clean Ru(0001) surface after addition of 4.0 O/nm², recoil ejection of Ru from the surface, kick along the outward normal to Ru, 9 Ru-Ru and 1 Ru-O bonds to the surface, 1.13 Å below the highest atom, 0.76 nm² cell at 0 K by r²SCAN molecular dynamics (remark: not checked against measurements) -> outward kinetic energy of escaped ruthenium (estimated, 9.804 eV recoil) 0.49 eV, outward kinetic energy of escaped ruthenium (estimated, 12.45 eV recoil) 3.21 eV